Computed values

We ran HSE06 hybrid DFT on substitutional indium (In_Al) near the interface in an amorphous Al2O3-on-InGa3Zn2O8 stack, both layers amorphous (a-Al2O3 side, 2.3 Å from interface 2, site with 4 O nearest neighbors) (remark: one site in one model; involves a charge at which the stack's own anions bond to each other; this method missed its lab check) and found that its transition level above valence band of amorphous InGa3Zn2O8 (+2/0) is 1.25 eV, its transition level below conduction band of amorphous InGa3Zn2O8 (+2/0) is 1.61 eV, its transition level above valence band of amorphous Al2O3 (+2/0) is 0.92 eV and its transition level below conduction band of amorphous Al2O3 (+2/0) is 4.52 eV.

We ran TASK on substitutional gallium (Ga_Hf) near the interface in an amorphous HfO2-on-InGa3Zn2O8 stack, both layers amorphous (a-HfO2 side, 6.1 Å from interface 1, site with 7 O nearest neighbors) (remark: one site in one model; a metastable level in HSE06; the glass itself may hold the carrier; the same calculation in HSE06 missed its lab check) and found that its transition level above valence band of amorphous InGa3Zn2O8 (0/-1) is 0.42 eV.